{"compound": "additional Tl atom in porous low-k organosilicate (SiCOH) containing two CH3 groups for every three Si", "system": "charge state +1, averaged over cells", "method": "DFT-r2SCAN", "remark": "the glass is a bond-switching model", "Bader net charge q_B of Tl at the initial site of the migration path [e]": 0.85, "total spin magnetic moment at the initial NEB endpoint [μ_B]": 0.0, "nearest-neighbor distance of Tl in the initial state of migration [Å]": 2.83, "E_strain of the glass (initial state of migration) [eV]": 0.34}